Simulation summary

Compound  Symmetry  Case  Method  Remark  Result
Pt2MnMg  Pmmm  P = 3 GPa  PBEsol+SOC  -  density of states within about 0.4 eV of the Fermi energy 0.389 states/eV per atom; largest atomic spin magnetic moment 3.783 μ_B; maximum absolute local orbital moment 0.030 μ_B
ZrNi4Ga  F-43m  -  PBEsol  -  density of states within about 0.4 eV of the Fermi energy 0.809 states/eV per atom; VRH shear modulus G 67.28 GPa; Young's modulus (Voigt–Reuss–Hill average) 180.7 GPa; C11 259.4 GPa; C12 158.2 GPa; C44 81.41 GPa
Fe2CoNi5  P2/m  -  r2SCAN  -  density of states within about 0.4 eV of the Fermi energy 0.662 states/eV per atom; spin polarization near the Fermi level -58.63 %; ω_max(Γ) of the simulation cell 286.6 1/cm; largest atomic spin magnetic moment 3.104 μ_B; mixing energy relative to Co3Ni5 and Fe3Ni5 in the P2/m structure -38.21 meV/atom
GaCo2Nb  I4/mmm  -  HSE03  -  density of states within about 0.4 eV of the Fermi energy 0.319 states/eV per atom; spin polarization near the Fermi level -16.27 %; largest atomic spin magnetic moment 1.431 μ_B
AgAu3  Fmmm  -  AM05  -  density of states within about 0.4 eV of the Fermi energy 0.289 states/eV per atom
TiGe  Cmcm  -  BEEF-vdW  -  density of states within about 0.4 eV of the Fermi energy 0.584 states/eV per atom
AgCuB2Se4  P-1  -  r²SCAN+SOC  -  density of states within about 0.4 eV of the Fermi energy 0.187 states/eV per atom
ZnAuLaMg  Imm2  -  LDA  -  density of states within about 0.4 eV of the Fermi energy 0.557 states/eV per atom
Sn8CoFe3  P422  -  BLYP  not the ground state  density of states within about 0.4 eV of the Fermi energy 0.723 states/eV per atom; spin polarization near the Fermi level -33.16 %; largest atomic spin magnetic moment 1.856 μ_B
YLa5Cl6  Cm  -  LDA  -  density of states within about 0.4 eV of the Fermi energy 0.934 states/eV per atom
MgLaAgSi2  F222  -  r²SCAN+SOC  -  density of states within about 0.4 eV of the Fermi energy 0.358 states/eV per atom
Ba3Lu2O7  I4/mmm  +2% biaxial strain in the (110) plane  SG4  -  density of states within about 0.4 eV of the Fermi energy 0.985 states/eV per atom; E_strained − E_unstrained 6.829 meV/atom; avg. in-plane stress (+ = tension) 3.268 GPa
Sr3FeO  Pm-3m  -  PBEsol  -  density of states within about 0.4 eV of the Fermi energy 1.324 states/eV per atom; spin polarization near the Fermi level -60.04 %; largest atomic spin magnetic moment 2.946 μ_B
Sc6Sn2SiTe3  C2/m  at 2 GPa  PBEsol  -  density of states within about 0.4 eV of the Fermi energy 0.344 states/eV per atom
Cu4CdCaO6  Pmm2  (100)-plane biaxial strain: +1.5%  r²SCAN+SOC  -  density of states within about 0.4 eV of the Fermi energy 0.287 states/eV per atom; E_strained − E_unstrained 1.838 meV/atom; avg. in-plane stress (+ = tension) 1.638 GPa
Ge2S3Te  Pmn2_1  -  LDA  -  density of states within about 0.4 eV of the Fermi energy 0.266 states/eV per atom